1. Sr4Mg3F14 (No. 189): r²SCAN elastic constant (C11) 122 GPa, elastic constant (C12) 51.5 GPa, elastic constant (C13) 60.5 GPa, elastic constant (C33) 128 GPa, elastic constant (C44) 42.6 GPa
2. K2LiBO3 (No. 5): r²SCAN elastic constant (C46) -0.3 GPa